r²SCAN+rVV10 with HSE06 band edges gives a fluorine dopant on a sulfur site (FS) in Sr₂SnS₄ (Ama2) (Wyckoff 4b, (x, y, z) = (0.25, 0.07, 0.81)) a zero-phonon line for hole capture in charge state -1 of 1.99 eV, a reorganisation energy λ for hole capture by a centre of charge -1 of 0.83 eV, an average phonon energy for hole capture in charge state -1 of 25 meV, a lower bound to the Huang-Rhys S factor for hole capture at a centre in charge state -1 of 33.1, a classical hole capture barrier from the configuration coordinate diagram (initial charge -1) of 0.40 eV and a luminescence peak if a centre of charge -1 captures a hole radiatively of 1.15 eV. DFT-r2SCAN predicts that a statistically disordered mixed crystal of CaₓSr₁₋ₓO (x = 0.492) (Fm3̄m) has a cell volume per atom of 15.5 Å³/atom. DFT-r2SCAN gives the (100) facet of Sc₃IrAg₂ (Cmmm) (top layer Sc₃IrAg₂, then Sc₃IrAg₂) a mean in-plane tensile surface stress of 1.1 N/m. DFT-HSE06 predicts that the (110) facet of K₂PdP₂ (Cmcm) (top layer K, then P, from the bulk band edges) has an ionisation energy of 2.23 eV. DFT-r2SCAN predicts that the (110) facet of (NH₄)₃Ga₂(PO₄)₃ (C2/c) (top layer HO, then HO and N₂H₂P) has an outward relaxation of surface O atoms relative to the slab center of -0.23 angstrom and an outward relaxation of surface H atoms relative to the slab center of -0.77 angstrom. DFT-r2SCAN gives the (110) facet of Fe₅Ga₂B₂ (Cmce) (top layer a half-occupied layer of Fe, then Fe and B) a WF of 4.34 eV. PBE0 predicts that an oxygen divacancy (VO–VO) in ordered Hf₀.₅Zr₀.₅O₂ (Pc) (atomically ordered alloy) has a (4+/2+) CTL above the VBM of 4.06 eV, a (2+/1+) CTL above the VBM of 4.20 eV, a (1+/0) CTL above the VBM of 4.29 eV, a (0/2-) CTL above the VBM of 5.35 eV and a (2-/4-) CTL above the VBM of 5.67 eV. DFT-HSE06 predicts that the (011̄2) facet of BaCa₆O(PO₄)₄ (R3̄m) (top layer 2 O, then Ca, from the bulk band edges) has an E_vac − E_CBM of -0.16 eV. r²SCAN+U gives the (010) facet of Ba₂CrO₄ (P2₁/c) (top layer a half-occupied layer of Ba₂O₂, then Ba, pattern: 1 of 2 that end so) a mean in-plane tensile surface stress of 0.6 N/m. DFT-HSE06 gives the (110) facet of FeIn(AsO₄)₂ (I4̄m2) (top layer 2 O, then InAs, from the bulk band edges) an E_vac − E_CBM of 5.29 eV. r²SCAN+rVV10 predicts that MoO₃ (molybdic anhydride) (Pc) has an area-normalized exfoliation energy of 31.1 meV/Å², an exfoliation energy of 51 meV atom⁻¹, an exfoliation energy of the unrelaxed monolayer of 61.2 meV/Å², an exfoliation energy from a more stable stacking of 49.4 meV/Å² and a vacuum level difference between the two sides of the monolayer of 3.04 eV. DFT-HSE06 predicts that a statistically disordered mixed crystal of Ca(VₓAl₁₋ₓ)₂O₄ (x = 0.125) (Pnma) has a calculated band gap E_g of 3.20 eV. DFT-r2SCAN gives the (011) facet of Mg₆In₅Sn (Immm) (top layer a half-occupied layer of Mg, then Sn) a WF of 3.90 eV. r²SCAN with HSE06 band edges gives a chlorine dopant on an oxygen site (ClO) in AgCuO₂ (C2/m) (reservoirs: phases into which the host would decompose) a defect formation energy at mid-gap of 1.62 eV. DFT-r2SCAN predicts that the (111) facet of vasilite (Pd₁₆S₇) (top layer Pd, then 3 Pd, 3 S and 9 Pd and, on the other side, top layer S, then 3 Pd) has an average surface energy of the two slab faces of 1.08 J/m2 and a mean tensile surface stress τ (in-plane average) of 0.5 N/m. DFT-r2SCAN predicts that a dilute Co impurity in Ni₂Si (dinickel silicide) (Pnma) (remark: it replaces Ni) has an enthalpy of solution at saturation of -0.04 eV and a solute-induced volume change of -0.6 Å³ per solute atom. DFT-HSE06 predicts that the (110) surface of Sr2ZnGe2OS6 (P-421m) (ending in half a plane of Zn over 2 S, from the bulk band edges) has an ionisation energy of 6.66 eV. DFT-r2SCAN gives Pᵢ migration in SnO₂ (tin(IV) oxide) (P4₂/mnm) (rutile, q = +3) (remark: At the lowest form or the saddle a carrier is only weakly bound, and spreads over much of the supercell) a migration energy (E_m) parallel to [0 0 1] of 1.76 eV and an upper bound on the 3D migration barrier of 2.18 eV. r²SCAN with HSE06 band edges predicts that a potassium dopant on a barium site (KBa) in Ba₂NdSbO₆ (R3̄) (remark: 4f levels left out) has a (0/1-) CTL above the VBM of 0.80 eV and a (0/1-) CTL below the CBM of 4.92 eV. r²SCAN+rVV10 with HSE06 band edges gives interstitial H in MgGa2SnAs4 (I-42m) a (1+/1-) CTL above the VBM of 0.86 eV and a (1+/1-) CTL below the CBM of 0.30 eV. DFT-HSE06 predicts that a phosphorus dopant on a silicon site (PSi) in SrY₂Si₃O₁₀ (P1̄) (Wyckoff site 2i, x = 0.38, y = 0.76, z = 0.63) has a (1+/1-) CTL above the VBM of 5.36 eV and a (1+/1-) CTL below the CBM of 1.46 eV. DFT-HSE06 predicts that Ge on La's site next to a vacancy of La in hexagonal La2O3 (P-3m1) (remark: the host may rearrange around Ge_La–v_La(+1); Ge_La–v_La can rearrange into a lower defect) has a total magnetic moment in charge state +1 of 1 μB. DFT-r2SCAN gives the (110) facet of pyrochlore-type scandium pyrosilicate (top layer a half-occupied layer of ScSi, then 2 O) an outward relaxation of surface Sc atoms relative to the slab center of -0.06 angstrom and an outward relaxation of surface Si atoms relative to the slab center of -0.21 angstrom. r²SCAN+rVV10 with HSE06 band edges gives a gallium dopant on a tin site (GaSn) in 2H-stannic sulfide a (3+/2+) CTL above the VBM of 0.61 eV and a (3+/2+) CTL below the CBM of 1.71 eV.